MgGaAlS$_{3}$Te [P1] by r2SCAN → enthalpy of formation -1.07 eV atom⁻¹
CrSeBr [P3m1] by r2SCAN+rVV10 → largest local magnetic moment (spin contribution) 3.073 Bohr magnetons
ZrNi$_{5}$Al$_{4}$ [P4/mmm] by r2SCAN → unit-cell edge length a 2.899 Å, length of lattice vector c 14.96 Å, ρ$_{calc}$ 6.509 g/cc, mean nearest-neighbor separation 2.498 Å, closest atom–atom distance 2.452 Å
WAlGe [I4mm] by PET-OMAD-S (machine-learned potential) → excess enthalpy over a mechanical mixture of I4/mmm WGe$_{2}$ and I4/mmm WAl$_{2}$ -77.67 meV per atom
ordered W$_{0.2}$Mo$_{0.8}$S$_{0.8}$Se$_{1.2}$, two-dimensional crystal by HISS (remark: doubtful) → ionisation energy 6.23 eV
Ba2AuN [R-3m], (11-20) surface, 10.0 Å film by HSE12s+SOC → ionisation energy 3.01 eV
LiBaSr$_{3}$B$_{3}$N$_{6}$ [R$\bar{3}$m] by HSE06 → computed VBM–CBM gap 3.37 eV
K2PdTe2 [Cmc21] by PBEsol → enthalpy of formation -0.77 eV atom⁻¹